With DD-r2SCANH, we obtain for Li3BiO4 (I-42m) a calculated band gap of 3.9 eV.

Calculations on Ba2Au4GaGe3 (P-4m2) with LDA yield a density of states within about 0.2 eV of the Fermi level of 0.475 states/eV per atom.

Calculations on Sr2TiPtO6 (I4/m) with WC yield a volume of 12 Å³ per atom.

With PET-OMat-S (machine-learned potential), we obtain for ScHfAu4 (C2/m) (remark: without LO-TO splitting) a highest zone-center phonon of 226 cm⁻¹.

Calculations on Pb4MnSe2Te3 (I4mm) (-1.2% biaxial strain in the (001) plane) with PBEsol+DMFT (remark: not the ground state) yield a calculated band gap of 0.6 eV.

With r2SCAN+D3(BJ), we obtain for SiH3BrClF (Pnma) (remark: doubtful) an electron effective mass of 3.54 electron masses.

With r2SCAN, we obtain for TaAu6Sb (P4/mmm) (on the lattice of TaPd6Sb) a calculated band gap of 0.0 eV.

With vdW-DF, we obtain for ordered Zr0.5Ti0.5Se2 (P2/m) (remark: doubtful: it includes the strain energy of another functional's geometry) a formation energy of -1.3 eV per atom.

Calculations on W3GeSi5 (I4mm) with PBEsol yield a volume of 14 Å³ per atom.

Calculations on RuIr2Si2 (P-3m1) with PBEsol yield a lattice constant a of 3.968 Å, a lattice constant c of 5.091 Å, a density of 12.96 g/cm³ and a mean distance to the nearest neighbour of 2.410 Å.

Calculations on VMoNi8 (P4/m) with SevenNet-0 (machine-learned potential) yield a volume of 11 Å³ per atom.

With r2SCAN+D3(BJ), we obtain for HgN3 (P2_1/c) (P = 2 GPa) a calculated smallest direct gap of 2.498 eV.

Calculations on Al3Sc2In2N7 (I4/mmm) (-1.5% isotropic strain within the (001) plane) with PBEsol yield a volume of 10 Å³ per atom.

With MS1, we obtain for NbCo2Fe (P4/mmm) (remark: not the ground state) a density of states within about 0.2 eV of the Fermi level of 0.627 states/eV per atom, a mean Fermi velocity of 3.914 10⁵ m/s, a spin polarisation near the Fermi level of -26.50 % and a largest spin moment on one atom of 2.822 μB.

Calculations on AuNCO (Pm) (lattice parameters set to AgNCO values) with evGW0@r2SCAN yield a calculated band gap of 1.0 eV.

With r2SCAN+D3(BJ), we obtain for C4H9Cl2F3O3PSSb (P2_1/c) an electron effective mass of 2.97 electron masses.

Calculations on Cs2SnCl4I2 (I4/mmm) with HSE06 yield an onset of strong absorption (10 per μm) of 3.584 eV, a reflectance at 589 nm of 9.726 %, a refractive index at 589 nm of 1.906, an extinction coefficient at 589 nm of 0.000, a refractive index at 193 nm of 2.286 and an extinction coefficient at 193 nm of 0.641.

Calculations on Zr3TiTe8 (R-3m) (at 1 GPa) with HSEsol yield a calculated band gap of 0.0 eV.

Calculations on URhGa5 (P4/mmm) (under uniaxial strain of +2.4% in the [100] direction) with HSE06 yield a calculated band gap of 0.0 eV.

Calculations on Ba2PtCu (R3m) (-0.75% isotropic strain within the (0001) plane) with LDA yield a volume of 33 Å³ per atom.

Calculations on ZrPt2S6 (C2/m) (under uniaxial strain of -1.5% in the [010] direction) with HSE06+D3 yield a lattice constant a of 13.40 Å, a lattice constant b of 3.513 Å, a lattice constant c of 8.043 Å, a density of 6.154 g/cm³, a mean distance to the nearest neighbour of 2.396 Å and a shortest distance from S to its first shell of neighbours of 2.346 Å.

With PBEsol, we obtain for ZrSeTe (I2_12_12_1) (under uniaxial strain of +0.5% in the [010] direction) a calculated band gap of 0.8 eV.

Calculations on Sc5Co4Ge (P4/mmm) with HSE06 yield a calculated band gap of 0.0 eV.

With r2SCANh, we obtain for tetragonal InTe (I4/mcm) (-0.8% biaxial strain in the (100) plane) an energy relative to the unstrained cell of 0.709 meV/atom and a mean in-plane stress, positive in tension of -0.420 GPa.